Q: What does MACE-MPA-0 (machine-learned potential) give for Ca1 In1 Ir1 [Pnma]?
A: The bulk modulus is 78 GPa.

Task: estimate the DFT-PBEsol result for Co3 Fe1 V2 [C2] (under biaxial strain of +4.5% in the (001) plane).
Answer: lattice constant a 4.481 Å, lattice constant b 7.936 Å, lattice constant c 4.155 Å, density 7.975 g/cm³, mean distance to the nearest neighbour 2.408 Å and shortest distance from Co to its first shell of neighbours 2.391 Å

Q: What does MACE-MPA-0 (machine-learned potential) give for Cd5 Sc4 Ti1 [P4/mmm]?
A: The shear modulus (Hill average) is 30.28 GPa, the Young's modulus (Hill average) is 78.98 GPa, the elastic constant C11 is 77.78 GPa, the elastic constant C12 is 61.36 GPa, the elastic constant C13 is 59.54 GPa and the elastic constant C33 is 89.93 GPa.

Q: What does PET-OMat-S (machine-learned potential) give for Al8 Ni3 Rh3 Ru2 [P4/mmm] (P4/mmm ordered phase, 67% dissimilar pairs)?
A: The volume is 13.0 Å³/atom.